Simulation summary

PBEsol predicts that the band of the bend of SiH bonded to three Si (4 modes per cell) at the reacting site after the step O-H* + MoO2Cl2 → O-MoO2Cl* + HCl on silicon (100)-(2×1) surface with one OH group and one hydrogen atom per dimer and the groups lined up on one side of the row (1.2 nm² supercell) (remark: not checked against measurements; the product may have lower forms) has an infrared intensity (per cell, field normal to the surface) of 0.2 km/mol.
PBEsol predicts that the band of the skeletal bend at C bonded to Mo and O (mixed with the skeletal bend at Mo bonded to five C and O; the highest in wavenumber of 4 such; 2 modes per cell) at the reacting site after the step Mo(CO)6 → Mo(CO)5* + CO on α-cristobalite SiO$_2$(101) surface with 4.9 single silanol groups per nm² (1.6 nm² supercell) (remark: not checked against measurements; the product may have lower forms; rough, from few k-points) has an infrared intensity (per cell, summed over both in-plane directions) of 110 km/mol.
r2SCAN+rVV10 gives the band of the N-N stretch of NH2 bonded to N (mixed with the skeletal bend at Mo bonded to four F and two N; one mode per cell) at the reacting site after the step N-MoF5* + N2H4 → N-MoF4(NHNH2)* + HF (earlier: MoF6 binds at N-H and loses F as HF; one surface proton had also moved) on β-Si$_3$N$_4$(0001) with 6.0 NH$_2$/nm² and 6.0 NH/nm² (1.5 nm² supercell) (remark: not checked against measurements; the product may have lower forms) an infrared intensity (per cell, field normal to the surface) of 1.8 km/mol.
r2SCAN+rVV10 gives the band of the skeletal bend at Ru bonded to C and 9 Ru (mixed with the skeletal bend at CH2 bonded to C and three Ru; antisymmetric Ru-C stretch of CH2 bonded to C and three Ru; one mode per cell) at the reacting site before the step Et* + H* → C2H6 (earlier: C2H6 dissociates at a bond to H) on bare Ru(0001) (1.0 nm² cell) (remark: not checked against measurements) an infrared intensity (per cell, field normal to the surface) of 0.0 km/mol.